DFT results

Formula, Functional, Remark, Formation energy [eV per atom]
amorphous 43.5Al2O3–17.4La2O3–13Sc2O3–26.1SiO2 (mol%), r²SCAN, a learned potential made the glass, -3.317
amorphous 75.8SiO2–24.2Y2O3 (mol%), r²SCAN, a learned potential made the glass, -3.246
amorphous Sb24Te53.2S22.8, r²SCAN+D3, a learned potential made the glass, -0.0278
amorphous Si0.69Ta0.18Sc0.13O1.763N0.174, r²SCAN, a learned potential made the glass, -2.791
amorphous Si0.93Ti0.07O1.381N0.413, r²SCAN, a learned potential made the glass, -2.421
amorphous Si16Ge5Te79, r²SCAN+D3, a learned potential made the glass, 0.0507
amorphous Al71Si20Mg9 oxide, r²SCAN, a learned potential made the glass, -3.064
amorphous Ge18Sb11Te71, r²SCAN+D3, a learned potential made the glass, 0.0419
amorphous As18Sb13Te56.6Se12.4, r²SCAN+D3, a learned potential made the glass, 0.0437
amorphous 39.9Al2O3–60.1SiO2 (mol%), r²SCAN, a learned potential made the glass, -3.00
amorphous 78SiO2–22Ta2O5 (mol%), r²SCAN, a learned potential made the glass, -2.923
amorphous Al50La36Ta14 oxide, r²SCAN, a learned potential made the glass, -3.349
amorphous Si82Y18 oxide, r²SCAN, a learned potential made the glass, -3.045
amorphous 85.1SiO2–14.9Al2O3 (mol%), r²SCAN, a learned potential made the glass, -2.927
amorphous Ge21Sb18As10Se51, r²SCAN+D3, a learned potential made the glass, -0.122
amorphous Si0.84Sr0.16O1.271N0.38, r²SCAN, a learned potential made the glass, -2.49
amorphous As27Ge18Ga14Te33.6Se7.4, r²SCAN+D3, a learned potential made the glass, -0.0606
amorphous Si92Ti8 oxynitride with 39% N, r²SCAN, a learned potential made the glass, -2.086
amorphous La51Si49 oxynitride with 33% N, r²SCAN, a learned potential made the glass, -2.685
amorphous 30.7Al2O3–43.1MgO–26.1SiO2 (mol%), r²SCAN, a learned potential made the glass, -3.021
amorphous Si65Ta29Y6 oxynitride with 6% N, r²SCAN, a learned potential made the glass, -2.833
amorphous As35Ge19S46, r²SCAN+D3, a learned potential made the glass, -0.111
amorphous 29.5Al2O3–48.5SiO2–22Y2O3 (mol%), r²SCAN, a learned potential made the glass, -3.254
amorphous Si62Y22Sc16 oxide, r²SCAN, a learned potential made the glass, -3.21